According to DFT (r2SCAN), interstitial Cl (Cl_i) diffusion in rutile germanium(IV) oxide (path: the lowest for long-range travel along one line, charge +1) (remark: not checked against measurements) has a migration barrier of 0.75 eV.